At the r2SCAN level, Mo<sub>4</sub>Rh<sub>3</sub>Ir<sub>2</sub> (space group C2/m) shows an average interband ε₂ between 800 and 2500 nm of 79. According to r2SCAN, LiNbCoGa (space group F-43m) has a gallium 4p occupation number per atom of 2.7 and a VBM-referenced center of mass of the occupied Ga 4p partial DOS of -2.67 eV.